Computed values

| formula | symmetry | system | functional | result |
|---|---|---|---|---|
| GeSb2Se4 | R3m | neutral Sb vacancy (site 2 of 2), 28-atom supercell | rev-vdW-DF2 | mean outward shift of the defect site's first shell of neighbours -0.011 Å; largest shift of a host atom 0.388 Å |
| VCo3 | - | (0001) film, about 14 Å thick, with Ni for the outermost Co | HSE06 | density of states within about 0.2 eV of the Fermi level 0.432 states/eV per atom |